Relaxed structures from a DFT study of an O vacancy near the interface of amorphous Al2O3 on monolayer WSe2

They can include metastable forms and reference structures, such as a clean host or a free molecule. Learned potentials proposed many of the starting structures, and made any amorphous part.

A periodic cell (Al64H8O99Se32W16), relaxed in HSE06+D3(BJ):
219
Lattice="13.1978 0 0 0 11.4296 0 0 0 19.3007" pbc="T T T"
Se 0.589 0.757 1.649
Se 3.883 0.767 1.618
Se 7.192 0.774 1.632
Se 2.224 3.614 1.628
Se 5.536 3.612 1.632
Se 0.563 6.473 1.632
Se 3.88 6.458 1.598
Se 7.191 6.468 1.616
Se 2.223 9.332 1.609
Se 5.532 9.341 1.599
Se 8.838 9.348 1.624
Se 12.123 9.349 1.633
Se 10.485 0.78 1.661
Se 8.828 3.631 1.664
Se 12.113 3.653 1.697
Se 10.477 6.501 1.671
W 3.884 8.366 3.243
W 0.59 2.671 3.304
W 3.877 2.668 3.282
W 7.181 2.67 3.301
W 10.472 2.681 3.322
W 2.232 5.523 3.269
W 5.53 5.526 3.27
W 8.824 5.535 3.304
W 12.128 5.548 3.322
W 0.578 8.38 3.273
W 7.175 8.382 3.257
W 10.478 8.404 3.297
W 2.244 11.236 3.273
W 5.532 11.242 3.269
W 8.826 11.242 3.295
W 12.141 11.244 3.301
Se 0.609 0.76 4.933
Se 3.888 0.76 4.931
Se 7.17 0.759 4.942
Se 2.24 3.632 4.945
Se 5.521 3.628 4.938
Se 0.597 6.479 4.938
Se 3.88 6.474 4.912
Se 7.163 6.494 4.928
Se 2.251 9.312 4.899
Se 5.514 9.325 4.901
Se 8.804 9.326 4.923
Se 12.141 9.339 4.941
Se 10.481 0.761 4.954
Se 8.816 3.631 4.968
Se 12.138 3.632 4.968
Se 10.471 6.507 4.956
H 1.869 10.925 7.162
H 1.349 8.317 7.314
H 9.562 6.203 7.359
O 12.415 0.607 7.701
H 7.461 8.477 7.738
O 7.001 9.325 7.826
O 9.751 10.307 7.756
O 1.431 2.256 7.917
O 9.442 5.442 7.925
O 1.561 10.406 7.909
Al 10.682 0.451 8.026
O 1.284 7.6 7.957
O 11.97 6.005 8.134
O 6.854 6.131 8.13
O 4.224 7.502 8.085
O 9.143 1.157 8.237
O 6.639 0.4 8.311
O 7.112 3.396 8.307
O 12.204 9.018 8.307
O 4.329 1.919 8.37
O 11.669 3.235 8.364
Al 8.079 10.884 8.39
Al 13.008 2.202 8.47
O 4.404 4.716 8.482
Al 5.342 8.916 8.493
Al 13.066 10.589 8.643
Al 5.412 3.289 8.674
Al 12.79 7.36 8.654
O 4.252 10.264 8.709
Al 10.927 4.761 8.799
Al 7.942 4.985 8.802
Al 5.356 6.307 8.891
Al 5.083 0.4 8.994
Al 2.658 1.996 9.044
Al 2.71 7.294 8.957
Al 10.655 9.512 9.02
Al 8.324 2.379 9.109
O 9.343 3.758 9.549
Al 2.504 10.226 9.525
O 11.407 11.069 9.645
O 2.237 5.822 9.785
O 5.902 7.975 9.828
O 2.743 0.491 10.007
O 10.011 8.287 9.98
Al 3.585 4.617 10.106
O 0.753 10.117 10.11
O 8.446 10.46 10.121
O 13.187 1.783 10.244
O 2.814 8.522 10.242
O 2.525 3.187 10.391
O 12.978 7.193 10.416
O 5.352 3.379 10.487
O 7.779 1.742 10.619
O 7.617 5.08 10.637
O 4.848 5.88 10.62
O 5.141 0.674 10.716
O 10.725 5.532 10.669
Al 0.913 5.96 11.028
Al 11.982 0.781 11.175
Al 9.271 4.526 11.234
Al 8.681 8.959 11.158
O 0.103 4.415 11.298
Al 11.029 7.342 11.285
Al 8.578 0.296 11.438
Al 6.189 1.854 11.5
Al 1.018 2.778 11.484
Al 6.027 4.774 11.537
Al 5.752 7.735 11.514
Al 3.572 0.638 11.649
O 10.255 0.93 11.676
Al 0.012 9.845 11.684
O 9.31 7.505 12.035
Al 2.757 8.091 12.004
O 6.995 8.893 11.999
O 11.625 9.075 11.966
O 10.437 3.502 12.154
Al 11.742 4.729 12.166
O 2.072 6.378 12.346
O 3.592 10.446 12.342
O 7.084 0.461 12.532
O 1.859 1.179 12.468
O 9.048 10.111 12.54
O 6.62 3.324 12.605
O 6.471 6.391 12.587
O 4.387 7.792 12.64
O 1.277 8.912 12.578
O 12.498 1.83 12.671
O 11.801 6.486 12.705
O 4.324 1.953 12.773
O 1.847 3.574 13.038
O 4.529 4.808 13.002
O 8.751 5.146 13.082
Al 8.16 6.808 13.085
Al 10.599 1.963 13.209
Al 10.673 9.918 13.267
Al 0.343 0.572 13.448
Al 7.355 9.671 13.597
Al 2.677 5.168 13.664
O 8.743 2.233 13.765
Al 7.957 3.799 13.831
O 12.221 4.269 13.818
Al 5.069 6.469 13.791
Al 2.783 2.016 13.859
Al 5.219 3.238 13.873
Al 3.946 10.378 14.017
O 10.87 0.038 14.074
Al 7.524 1.029 14.116
Al 0.525 3.624 14.345
Al 11.838 7.089 14.334
O 7.917 8.046 14.333
Al 1.194 9.044 14.312
O 10.919 8.642 14.506
O 5.592 9.976 14.545
O 0.497 10.618 14.694
O 3.345 0.482 14.797
O 0.985 1.933 14.808
O 6.57 4.341 14.811
O 3.594 6.244 14.782
O 2.895 9.136 14.826
O 7.936 10.898 14.774
O 6.159 1.842 14.891
O 3.693 3.247 14.923
O 10.996 2.323 14.975
O 1.414 5.022 14.972
O 0.227 7.72 14.972
Al 11.236 4.068 15.317
O 5.874 6.969 15.427
O 11.135 5.95 15.495
Al 10.675 0.669 15.738
O 9.45 4.194 15.917
Al 7.597 7.655 16.071
O 12.856 3.658 16.21
Al 10.585 8.949 16.241
Al 4.419 6.469 16.307
Al 5.794 10.189 16.319
O 8.985 1.22 16.386
O 12.284 0.579 16.542
Al 6.648 4.724 16.513
Al 0.236 10.643 16.536
Al 8.255 10.942 16.522
Al 3.252 0.558 16.562
Al 0.328 1.914 16.62
O 9.424 7.714 16.602
Al 3.069 9.014 16.626
O 9.944 10.501 16.565
Al 6.108 1.797 16.66
Al 3.662 3.521 16.676
Al 0.928 4.89 16.664
Al 9.678 5.936 16.677
O 7.792 5.992 16.843
Al 0.234 7.876 16.789
O 7.193 9.248 16.772
O 12.194 9.126 16.946
O 4.11 10.433 16.91
O 6.614 0.183 17.038
O 1.554 0.565 17.028
Al 8.996 2.838 16.994
O 4.877 4.835 16.95
O 1.386 9.245 16.985
O 4.359 1.908 17.111
O 7.178 3.132 17.214
O 2.07 3.707 17.288
O 3.759 7.641 17.315
O 0.435 6.329 17.454
O 10.249 2.858 18.211
O 10.495 5.468 18.162
H 11.388 5.808 18.252
O 12.861 2.224 18.377
H 11.869 2.391 18.351
H 10.428 3.811 18.395
H 0.058 2.91 18.925

A periodic cell (Al64H8O99Se32W16), relaxed in HSE06+D3(BJ):
219
Lattice="13.1978 0 0 0 11.4296 0 0 0 19.3007" pbc="T T T"
Se 3.95 0.778 1.638
Se 7.261 0.787 1.649
Se 2.293 3.626 1.647
Se 5.606 3.623 1.649
Se 3.949 6.469 1.615
Se 7.262 6.479 1.631
Se 2.291 9.346 1.629
Se 5.601 9.353 1.615
Se 8.909 9.359 1.64
Se 0.659 0.767 1.676
Se 10.555 0.791 1.682
Se 8.897 3.643 1.684
Se 12.184 3.667 1.719
Se 0.634 6.487 1.653
Se 10.55 6.514 1.691
Se 12.194 9.363 1.655
W 0.661 2.685 3.326
W 3.947 2.68 3.3
W 7.25 2.682 3.319
W 10.54 2.693 3.342
W 2.303 5.535 3.289
W 5.601 5.538 3.286
W 8.895 5.548 3.321
W 12.199 5.562 3.343
W 0.649 8.393 3.295
W 3.953 8.377 3.258
W 7.245 8.393 3.272
W 10.548 8.415 3.316
W 2.316 11.246 3.297
W 5.601 11.254 3.286
W 8.894 11.253 3.312
W 12.209 11.255 3.325
Se 3.953 6.486 4.929
Se 7.233 6.506 4.944
Se 2.325 9.321 4.92
Se 5.583 9.335 4.914
Se 8.871 9.336 4.94
Se 0.677 0.774 4.954
Se 3.96 0.773 4.95
Se 7.238 0.77 4.959
Se 10.542 0.774 4.973
Se 2.312 3.644 4.965
Se 5.59 3.641 4.955
Se 8.884 3.644 4.986
Se 12.207 3.644 4.989
Se 0.669 6.491 4.96
Se 10.54 6.519 4.975
Se 12.21 9.35 4.963
H 1.714 11.058 7.092
H 1.338 8.325 7.293
H 9.555 6.25 7.373
O 12.381 0.656 7.718
H 7.46 8.517 7.76
O 7.003 9.368 7.825
O 9.734 10.345 7.77
O 1.479 10.483 7.827
O 1.396 2.315 7.91
O 9.433 5.483 7.93
Al 10.655 0.492 8.046
O 1.28 7.67 7.999
O 11.96 6.057 8.113
O 6.851 6.184 8.136
O 4.209 7.551 8.079
O 6.638 0.446 8.313
O 9.123 1.195 8.272
O 4.332 1.994 8.331
O 7.09 3.443 8.315
O 12.182 9.053 8.334
O 11.648 3.281 8.384
Al 8.065 10.915 8.411
Al 12.984 2.245 8.498
O 4.39 4.785 8.511
Al 5.326 8.974 8.46
O 4.236 10.336 8.564
Al 5.395 3.358 8.69
Al 12.784 7.394 8.676
Al 13.021 10.636 8.65
Al 10.925 4.816 8.801
Al 7.932 5.024 8.805
Al 5.058 0.455 8.94
Al 5.349 6.365 8.885
Al 2.661 2.086 8.998
Al 2.713 7.384 8.997
Al 10.63 9.543 9.036
Al 8.283 2.412 9.133
Al 2.479 10.325 9.362
O 9.302 3.797 9.556
O 11.374 11.105 9.667
O 2.255 5.928 9.839
O 5.871 8.055 9.818
O 2.771 0.542 9.902
O 10.015 8.302 9.996
Al 3.571 4.708 10.143
O 0.759 10.195 10.092
O 8.451 10.468 10.143
O 2.868 8.709 10.181
O 13.167 1.793 10.26
O 2.535 3.252 10.358
O 12.962 7.198 10.432
O 5.34 3.406 10.498
O 7.742 1.752 10.64
O 7.601 5.144 10.647
O 10.729 5.559 10.642
O 4.894 5.941 10.634
O 5.124 0.654 10.68
Al 0.927 5.994 11.109
Al 11.967 0.793 11.201
Al 9.252 4.601 11.22
Al 8.711 8.953 11.177
O 0.114 4.402 11.287
Al 11.074 7.335 11.282
Al 8.557 0.311 11.442
Al 6.129 1.848 11.52
Al 1.074 2.749 11.476
Al 5.77 7.684 11.487
Al 3.546 0.669 11.585
Al 6.018 4.779 11.558
O 10.221 0.936 11.746
Al 0.025 9.891 11.679
Al 2.974 8.695 11.966
O 7.034 8.844 12.002
O 11.67 9.038 11.969
O 10.41 3.558 12.108
Al 11.77 4.719 12.147
O 9.344 7.494 12.056
O 1.958 1.224 12.308
O 3.596 10.402 12.337
O 7.073 0.42 12.534
O 1.985 6.27 12.453
O 6.613 3.323 12.607
O 6.454 6.383 12.62
O 4.391 7.84 12.604
O 1.313 8.965 12.552
O 9.093 10.093 12.58
O 12.41 1.815 12.698
O 11.818 6.448 12.709
O 4.401 1.902 12.754
O 4.52 4.792 12.995
Al 10.548 2.102 13.143
O 1.809 3.512 13.071
O 8.73 5.153 13.102
Al 8.15 6.822 13.085
Al 10.716 9.803 13.283
Al 7.382 9.664 13.592
Al 13.001 0.433 13.726
Al 2.59 5.156 13.679
Al 2.722 1.955 13.797
O 8.721 2.242 13.757
Al 7.916 3.804 13.824
O 12.171 4.212 13.826
Al 5 6.475 13.766
Al 5.19 3.222 13.869
Al 7.507 1.021 14.107
Al 3.955 10.391 14.062
O 11.198 11.292 14.146
Al 0.477 3.532 14.337
O 7.917 8.045 14.347
Al 1.196 8.956 14.297
Al 11.856 6.99 14.356
O 10.922 8.53 14.518
O 5.605 9.986 14.543
O 3.314 0.464 14.779
O 0.871 1.824 14.805
O 6.541 4.297 14.831
O 3.554 6.209 14.792
O 2.902 9.115 14.816
O 0.471 10.487 14.774
O 7.968 10.902 14.765
O 6.148 1.806 14.899
O 10.961 2.23 14.933
O 3.657 3.175 14.897
O 1.369 4.917 15.017
O 0.244 7.634 14.986
Al 11.21 3.997 15.344
O 5.845 6.95 15.413
O 11.132 5.881 15.533
Al 10.696 0.601 15.766
O 9.446 4.128 15.95
Al 7.577 7.612 16.067
O 12.782 3.575 16.244
Al 10.592 8.862 16.247
Al 4.404 6.424 16.299
Al 5.799 10.156 16.325
O 9.02 1.163 16.427
Al 6.614 4.667 16.529
O 9.953 10.431 16.512
Al 8.263 10.899 16.517
Al 3.239 0.517 16.553
O 12.299 0.528 16.58
Al 3.611 3.45 16.643
O 9.405 7.654 16.615
Al 3.07 8.966 16.626
Al 0.237 10.559 16.589
Al 6.091 1.754 16.663
Al 0.369 1.874 16.674
Al 0.867 4.785 16.687
Al 9.655 5.877 16.696
O 7.759 5.941 16.836
Al 0.247 7.791 16.807
O 7.2 9.217 16.765
O 4.825 4.774 16.941
O 4.108 10.396 16.883
O 6.621 0.146 17.04
Al 8.981 2.783 17.034
O 12.191 9.031 16.979
O 1.394 9.162 17.027
O 1.559 0.488 17.053
O 4.343 1.858 17.104
O 7.162 3.08 17.233
O 1.983 3.511 17.244
O 3.778 7.606 17.319
O 0.447 6.242 17.481
O 10.235 2.807 18.248
O 10.434 5.42 18.203
H 11.315 5.778 18.321
O 12.852 2.157 18.42
H 11.861 2.32 18.378
H 10.409 3.76 18.433
H 0.026 2.838 18.991

A periodic cell (Al64H8O100Se32W16), relaxed in r2SCAN+rVV10:
220
Lattice="13.1978 0 0 0 11.4296 0 0 0 19.3007" pbc="T T T"
Se 3.927 6.585 1.544
Se 5.58 9.471 1.538
Se 0.643 0.883 1.613
Se 3.926 0.897 1.567
Se 7.24 0.907 1.571
Se 10.536 0.909 1.607
Se 2.27 3.745 1.579
Se 5.582 3.742 1.577
Se 8.877 3.765 1.612
Se 12.162 3.787 1.648
Se 0.613 6.606 1.589
Se 7.24 6.596 1.561
Se 10.527 6.632 1.621
Se 2.271 9.466 1.555
Se 8.889 9.475 1.566
Se 12.173 9.48 1.583
W 3.925 2.799 3.245
W 2.285 5.651 3.235
W 5.58 5.656 3.23
W 0.629 8.518 3.238
W 3.933 8.497 3.197
W 7.222 8.512 3.21
W 2.297 11.363 3.244
W 5.581 11.373 3.224
W 8.873 11.373 3.247
W 0.639 2.804 3.272
W 7.228 2.801 3.258
W 10.518 2.809 3.283
W 8.874 5.668 3.269
W 12.171 5.679 3.289
W 10.528 8.533 3.261
W 12.187 11.372 3.267
Se 0.654 0.89 4.914
Se 3.943 0.89 4.909
Se 7.218 0.888 4.912
Se 10.52 0.887 4.928
Se 2.29 3.759 4.927
Se 5.572 3.758 4.914
Se 8.861 3.759 4.944
Se 0.648 6.615 4.912
Se 3.934 6.608 4.887
Se 7.211 6.628 4.904
Se 10.517 6.638 4.942
Se 2.308 9.439 4.881
Se 5.563 9.456 4.868
Se 8.846 9.459 4.891
Se 12.188 9.471 4.925
Se 12.181 3.759 4.95
H 1.463 7.803 7.057
H 1.739 11.189 7.144
H 9.571 6.249 7.442
O 12.366 0.592 7.681
H 7.472 8.498 7.738
O 6.991 9.343 7.79
O 9.73 10.276 7.764
O 1.507 10.542 7.822
O 1.425 2.219 7.911
O 9.479 5.435 7.943
O 1.36 7.646 8.006
Al 10.648 0.41 8.05
O 6.889 6.124 8.14
O 4.246 7.501 8.116
O 9.117 1.137 8.229
O 6.634 0.446 8.312
O 11.675 3.233 8.35
O 7.087 3.388 8.321
O 12.059 6.004 8.342
O 12.159 8.972 8.344
O 4.303 1.927 8.403
Al 8.051 10.879 8.369
Al 12.993 2.172 8.453
O 4.41 4.728 8.533
Al 5.345 8.929 8.494
O 4.244 10.294 8.611
Al 13.026 10.567 8.595
Al 5.392 3.289 8.704
Al 12.893 7.393 8.724
Al 10.941 4.742 8.836
Al 7.962 4.959 8.816
Al 5.385 6.299 8.895
Al 5.073 0.407 8.99
Al 2.759 7.324 9.049
Al 2.63 2.005 9.08
Al 8.272 2.334 9.115
Al 10.589 9.442 9.051
Al 2.469 10.272 9.374
O 9.33 3.7 9.541
O 11.374 11.027 9.646
O 5.958 8.01 9.832
O 2.321 5.841 9.862
O 9.777 8.199 9.883
O 2.719 0.472 10.024
O 0.744 10.075 10.033
O 8.37 10.47 10.109
O 13.171 1.721 10.225
Al 3.616 4.603 10.196
O 2.91 8.663 10.224
O 2.485 3.178 10.431
O 5.296 3.371 10.533
O 0.132 7.414 10.476
O 5.113 0.61 10.734
O 7.743 1.731 10.653
O 7.608 5.013 10.666
O 10.655 5.494 10.658
O 4.93 5.91 10.654
Al 11.964 0.707 11.145
Al 1.018 5.963 11.124
Al 8.53 8.946 11.123
Al 9.241 4.422 11.245
O 0.072 4.439 11.263
Al 10.702 7.241 11.287
Al 13.193 9.194 11.386
Al 8.563 0.267 11.452
Al 0.916 2.777 11.505
Al 5.759 7.643 11.508
Al 6.151 1.797 11.557
Al 6.034 4.733 11.594
Al 3.533 0.586 11.67
O 10.248 0.908 11.659
O 11.467 8.842 11.711
O 9.087 7.44 11.983
Al 3.004 8.648 12.014
O 6.904 8.912 12.036
O 10.451 3.455 12.161
Al 11.736 4.706 12.176
O 12.645 10.818 12.246
O 3.619 10.338 12.414
O 2.029 6.199 12.492
O 9.081 10.073 12.493
O 7.068 0.416 12.567
O 1.883 0.986 12.552
O 12.568 1.831 12.646
O 4.394 7.774 12.648
O 1.321 8.851 12.558
O 6.614 3.275 12.655
O 6.454 6.338 12.652
O 11.682 6.459 12.659
O 4.324 1.869 12.805
O 4.524 4.753 13.032
O 1.808 3.443 13.066
O 8.76 5.088 13.135
Al 10.84 9.986 13.076
Al 10.603 1.905 13.225
Al 8.116 6.727 13.173
Al 0.328 0.488 13.479
Al 7.382 9.637 13.617
Al 2.65 5.099 13.717
O 8.746 2.184 13.785
O 12.234 4.274 13.832
Al 5.017 6.453 13.819
Al 2.753 1.945 13.899
Al 5.212 3.199 13.924
Al 7.966 3.752 13.907
O 10.825 0.065 14.057
Al 3.967 10.366 14.144
Al 7.524 0.984 14.153
Al 11.828 7.055 14.293
Al 1.198 8.96 14.298
Al 0.501 3.542 14.375
O 7.912 8.017 14.365
O 10.992 8.675 14.381
O 5.597 9.945 14.637
O 0.51 10.538 14.716
O 3.582 6.183 14.844
O 7.949 10.856 14.803
O 3.35 0.447 14.876
O 6.158 1.797 14.94
O 0.96 1.854 14.861
O 6.569 4.301 14.871
O 2.897 9.09 14.856
O 11.004 2.309 14.983
O 3.679 3.19 14.96
O 1.427 4.9 15.041
O 0.233 7.631 14.954
Al 11.23 4.05 15.327
O 11.12 5.936 15.481
O 5.864 6.945 15.469
Al 10.663 0.641 15.741
O 9.427 4.166 15.925
Al 7.586 7.628 16.106
Al 10.587 8.935 16.126
O 12.82 3.606 16.25
O 8.981 1.194 16.419
Al 4.415 6.425 16.357
Al 5.788 10.137 16.417
O 9.435 7.696 16.54
O 9.953 10.468 16.549
Al 0.218 10.569 16.546
Al 3.237 0.515 16.649
O 12.268 0.517 16.551
Al 6.644 4.693 16.575
Al 8.261 10.902 16.557
Al 6.105 1.758 16.715
Al 0.307 1.851 16.662
Al 3.642 3.476 16.72
Al 0.908 4.811 16.715
Al 9.679 5.923 16.678
Al 3.051 8.955 16.674
Al 0.209 7.8 16.779
O 7.205 9.208 16.84
O 7.793 5.969 16.896
O 12.175 9.064 16.893
Al 8.991 2.814 17.027
O 4.868 4.788 17.004
O 1.365 9.165 17.017
O 4.09 10.381 16.978
O 6.618 0.144 17.096
O 1.533 0.496 17.085
O 4.354 1.867 17.17
O 7.177 3.098 17.271
O 2.046 3.621 17.355
O 3.762 7.597 17.377
O 0.396 6.261 17.48
O 10.265 2.854 18.225
O 10.523 5.458 18.153
H 11.431 5.784 18.215
O 12.82 2.173 18.402
H 11.819 2.367 18.354
H 10.454 3.815 18.394
H 0.02 2.889 18.917
